DFT results

Q: What does HSE06 hybrid DFT give for a missing oxygen atom near the interface of o-HfO₂(100) on a-SiO₂ (4.4 Å into the amorphous SiO2 from interface 1, at a site bonded to 2 Si) (remark: one site in one model; not converged with the cell's size; this method missed its lab check)?
A: The CTL (+2/0) relative to the o-HfO₂ VBM is 4.22 eV, the (+2/0) charge transition level relative to the o-HfO₂ CBM, measured downward is 1.81 eV, the trap energy ET − EV for the +2/0 transition, with respect to the a-SiO₂ valence band is 4.71 eV and the conduction band minimum of amorphous SiO₂ minus the (+2/0) charge transition level is 2.76 eV.